DFT results

When As2AlB3N6 [P3m1, #156] (at p = 4 GPa) is calculated with r2SCAN+D3(BJ), the mean atomic volume is 10.0 Å³ per atom.
We ran DFT-PBE on CuFeC2O6 [R-3] (-2.25% biaxial strain in the (0001) plane, other dimensions held) and found that its avg. NN distance rNN is 1.454 Å, its shortest Fe nearest-neighbour distance is 2.059 Å and its maximum first-shell bond length around iron is 2.059 Å.
When Li2AgP [P63/mmc, #194] (at p = 1.5 GPa) is calculated with DFT-r2SCAN, the unit cell dimension a is 4.303 Å, the lattice parameter c is 7.522 Å, the ρ_calc is 4.205 g/cc, the avg. NN distance rNN is 2.492 Å, the shortest Ag nearest-neighbour distance is 2.484 Å and the maximum first-shell bond length around silver is 2.786 Å.
When ScHfC2 [R-3m] is calculated with DFT-PBEsol, the mean atomic volume is 12.3 Å³ per atom.
When Pd4GeSi3 [P21/m, #11] is calculated with DFT-PBEsol, the mean atomic volume is 14.9 Å³ per atom.
We ran DFT-PBE on Ba2FeTaO6 [P4/mmm] (-1.5% biaxial strain in the (001) plane) (remark: not the ground state) and found that its D(E) averaged from about 0.2 eV below to about 0.2 eV above EF is 0.230 states/eV per atom, its near-EF spin polarization is -53.82 %, its largest atomic spin magnetic moment is 3.409 μ_B and its ⟨σ∥⟩ (tension positive) is -4.544 GPa.
When ZrTi9Ge6 [Amm2, #38] (biaxially strained by +0.8% in the (010) plane) is calculated with DFT-PBEsol, the maximum first-shell bond length around zirconium is 3.222 Å and the ε⊥ (normal to the (010) plane) is -0.507 %.
We ran DFT-r2SCAN on FeCo2MnNi4 [P-4m2, #115] (remark: doubtful: it includes the strain energy of another functional's geometry) and found that its ΔEf is -0.11 eV per atom.
We ran GFN1-xTB (tight binding) on Mo4S5Se3 [P3m1] (remark: doubtful: it relaxed to a cell whose proportions differ from the given one's by over 8%) and found that its mean atomic volume is 18.8 Å³ per atom.
We ran DFT-PBEsol on TaWSi4 [Cmmm, #65] (uniaxial strain ε = -0.75% along [001]) and found that its unit cell dimension a is 4.569 Å, its unit cell dimension b is 7.979 Å, its lattice parameter c is 4.534 Å, its ρ_calc is 9.587 g/cc, its avg. NN distance rNN is 2.627 Å and its shortest Si nearest-neighbour distance is 2.626 Å.
When CuInNCl [R3m, #160] is calculated with LAK, the computed electronic band gap is 0.00 eV.
When TiV4Mo [F-43m, #216] (uniaxial strain ε = +0.8% along [001]) is calculated with CHGNet 0.3.0 (machine-learned potential), the mean atomic volume is 14.4 Å³ per atom.
When Ba2MnGaO5 [Ima2, #46] is calculated with PBE+U, the unit cell dimension a is 16.87 Å, the unit cell dimension b is 5.802 Å and the lattice parameter c is 5.668 Å.
When La4Y2O9 [R3] (+1% biaxial strain in the (0001) plane) is calculated with DFT-PBE, the electron band mass is 1.12 m_0.
When RuNiSi [F-43m, #216] is calculated with DFT-PBE, the mean atomic volume is 14.0 Å³ per atom.
We ran PBE+D3(BJ) on InS [P63/mmc] and found that its second-order elastic constant C33 is 37.21 GPa, its second-order elastic constant C44 is 9.88 GPa and its Voigt-Reuss-Hill Poisson ratio ν_VRH is 0.270.
We ran DFT-PBEsol on a 2D slab of SnPtSe4 (biaxial strain ε∥ = -1%) and found that its energy relative to the unstrained structure is 2.236 meV/atom and its mean normal membrane stress (tension positive) is -0.897 N/m.
When GaPO4 [I-4, #82] is calculated with BLYP, the second-order elastic constant C33 is 57.06 GPa, the second-order elastic constant C44 is 22.87 GPa, the Voigt-Reuss-Hill Poisson ratio ν_VRH is 0.197, the longitudinal sound velocity vl (polycrystalline) is 4.430 km/s, the S-wave velocity of the polycrystalline material is 2.721 km/s and the Debye temperature (elastic) is 353.1 K.
When spinel Ge3N4 is calculated with HSE06@PBE, the computed electronic band gap is 3.35 eV.
When ZnNi2O4 [Fd-3m] is calculated with WC, the net spin moment is 0.29 μB per atom.
When CaHfTa2O8 [P2, #3] is calculated with DFT-PBE, the hole eff. mass (directional harmonic avg.) is 2.422 m_0.
We ran DFT-PBE on Cd2HfO4 [Pbam, #55] and found that its bulk modulus B0 is 92 GPa.
When HfMoS3 [P21/m, #11] is calculated with DFT-HSE06, the computed electronic band gap is 0.00 eV.
We ran DFT (LDA) on a 2D slab of Cd3ZnF8 and found that its computed electronic band gap is 3.67 eV.
When Zr2Ti3N5 [R-3m, #166] (biaxially strained by +1.5% in the (0001) plane) is calculated with MACE-MPA-0 (machine-learned potential), the energy relative to the unstrained structure is 6.049 meV/atom and the ⟨σ∥⟩ (tension positive) is 6.027 GPa.
When In2TeSe [Cm, #8] (Cm ordering, 56% unlike pairs) is calculated with PBE+D3(BJ), the ρ_calc is 5.606 g/cc, the avg. NN distance rNN is 2.727 Å, the unit cell dimension a is 21.67 Å, the unit cell dimension b is 4.194 Å, the lattice parameter c is 8.901 Å and the conventional unit cell angle β is 106.6 degrees.
We ran DFT-PBE on Li2BiSbS4 [Pmma, #51] (at p = 1 GPa) and found that its mean atomic volume is 20.7 Å³ per atom.
We ran DFT (LDA) on PbTiO3 [P4mm, #99] (biaxially strained by +3.6% in the (001) plane) and found that its computed minimum direct band gap is 1.472 eV.
When a 2D slab of CoO2 (+3.2% in-plane uniaxial strain perpendicular to the shortest lattice vector, other dimensions fixed) is calculated with DFT-r2SCAN (remark: doubtful: the cells may be in different spin or electronic states, so their differences needn't come from the stated change), the largest atomic spin magnetic moment is 0.966 μ_B.
We ran GFN1-xTB (tight binding) on Ge7Sn3 [Imm2, #44] and found that its mean atomic volume is 26.5 Å³ per atom.
We ran DFT-PBE on Zn2LaSbO6 [R-3, #148] and found that its hole eff. mass (directional harmonic avg.) is 1.649 m_0.
We ran optB88-vdW on Ta4S3Se5 [Pm, #6] (+1% biaxial (001) strain at constant perpendicular cell length) (remark: doubtful) and found that its D(E) averaged from about 0.4 eV below to about 0.4 eV above EF is 0.624 states/eV per atom.